Simulation summary

PET-MAD-S 1.6 (machine-learned potential) run on La5ScO9 (#8) finished: volume = 15.9 Å³ per atom
GGA-PBEsol run on MoVAl6 (#123) finished: lowest Γ-point phonon frequency excluding acoustic modes (imaginary reported as negative) = 148.1 cm-1
GGA-PBEsol run on InTeS (#63) finished: compression modulus = 41 GPa
r²SCAN run on CsHS (#11) finished: volume = 31.1 Å³ per atom
DD-r2SCANH run on YSeI (Pmmn) finished: calculated bandgap = 3.90 eV
HSE run on In2Al2SbAs3 (#8) finished: calculated bandgap = 1.05 eV
GFN1-xTB (tight binding) run on rutile-type RuO2, +3% biaxial strain in the (110) plane, other dimensions held finished: E_strained − E_unstrained = 22.82 meV per atom, mean biaxial stress (tension positive) = 10.47 GPa
LDA (VWN) run on Ti2Co2NiAl (#10) finished: mean density of states in a window of roughly ±0.4 eV centred on EF = 0.885 states/eV per atom
HSE run on Na2BaSiS4 (#121) finished: calculated bandgap = 3.97 eV
AM05 run on Ti5Ru3 (#123) finished: mean density of states in a window of roughly ±0.2 eV centred on EF = 0.699 states/eV per atom
MACE-MPA-0 (machine-learned potential) run on Sr2ZnO2I2 (C2/m) finished: E_f = -2.11 eV per atom
GGA-PBEsol run on Mg6IrCu2 (#164) (remark: without LO-TO splitting) finished: highest optical phonon frequency at Γ = 324 cm-1